Computed values

Compound & Space group & System & Method & Remark & Substitutional energy [eV] \\
\hline
2H-WTe2 & - & Bi_Te, on 1 of 16 sublattice sites & SevenNet-0 (machine-learned potential) & doubtful: it includes the strain energy of another functional's geometry & 0.94 \\
ordered Cd0.25Mg0.5Zn0.25O & Amm2, no. 38 & Al_Zn, on 1 of 4 sublattice sites & GGA-PBEsol & - & -2.98 \\
inverse spinel Mg2SnO4 & Imma, no. 74 & Al_Sn, on 1 of 4 sublattice sites & r2SCAN+rVV10 & doubtful: it includes the strain energy of another functional's geometry & -1.07 \\
ordered Ge0.125Si0.875 & R3m, no. 160 & Al_Ge, on 1 of 4 sublattice sites & PET-OMat-S (machine-learned potential) & - & 0.66 \\
ordered W0.5Mo0.5S2 & P-3m1, no. 164 & Br_S (site 3 of 4), on 1 of 32 sublattice sites & r2SCAN+D3(BJ) & - & 2.07 \\
WSiGe & Cmmm, no. 65 & Sb_Si, on 1 of 12 sublattice sites & DFT-LDA & - & 2.04 \\
Pd2Si & Pnma & Cd substituting for Pd (4-fold site), 1 in 16 & GGA-PBEsol & - & 2.55 \\
Al3PAsSb & P3m1 & Sn substituting for P, 1 in 4 & PET-OMat-S+D3(BJ) (machine-learned potential) & - & 1.97 \\
YSc2InN4 & I-4m2 & Ge substituting for In, under -0.75% of biaxial strain in the (001) plane, 1 in 5 & r2SCAN+D3(BJ) & - & 1.64 \\
SnBiSbTe4 & R3m & Pb substituting for Bi, 1 in 4 & rev-vdW-DF2 & - & -0.07 \\
ordered W0.5Mo0.5S1.75Te0.25 & P3m1, no. 156 & N_S (site 1 of 7), on 1 of 21 sublattice sites & r2SCAN+rVV10 & - & 2.00 \\
Co7Al9 & Pm-3m & In substituting for Al (next to 7 Al and 7 Co), 1 in 18 & GGA-PBEsol & - & 1.77 \\
ordered In2.5Ga0.5N2As & P31m, no. 157 & Se_As, on 1 of 6 sublattice sites & PBEsol+D3 & doubtful: it includes the strain energy of another functional's geometry & -0.81 \\
ordered In0.5Ga0.25Al0.25N & P2_1, no. 4 & Zn_Ga, on 1 of 4 sublattice sites & r2SCAN+rVV10 & doubtful: it includes the strain energy of another functional's geometry & 2.49 \\
ordered In0.25Ga0.75Se0.5S0.5 & P3m1, no. 156 & Sn_In, on 1 of 4 sublattice sites & PET-OMat-S+D3(BJ) (machine-learned potential) & - & 0.66 \\
γ-MoC & P-6m2, no. 187 & Nb_Mo, on 1 of 18 sublattice sites & GGA-PBEsol & - & 0.00 \\